DFT results

Formula	System	Functional	Remark	Result
amorphous indium gallium zinc oxide with an atomic ratio of In:Ga:Zn = 2:3:1	In atom (neighbours O at 2.08, 2.10, 2.11, 2.13 and 2.16 Å; nearest metal Ga at 2.88 Å), defect-free, melt-quenched sample 8	r2SCAN ΔSCF	not checked against measurements; a learned potential made the glass	In 3d binding energy relative to the average for indium in the defect-free film -0.29 eV
amorphous InGaZnO4 of low density (5.53 g/cm³)	Zn atom (bonded to 4 O; 3.34 Å from the defect) at an O vacancy holding one H (charge -1; as H on metal; the missing O was bonded to 1 Ga and 2 Zn; nearest metals Zn at 1.2 Å, Zn at 1.8 Å, Ga at 1.9 Å, Zn at 3.3 Å and Ga at 3.8 Å)	HSE06 on r2SCAN geometries	such values missed their lab check; a learned potential made the glass; it may ionize in a larger cell; metals trap two of the electrons, and in HSE06 such forms are almost never as stable as charge +1	⁶⁷Zn quadrupolar coupling constant C_Q -29.4 MHz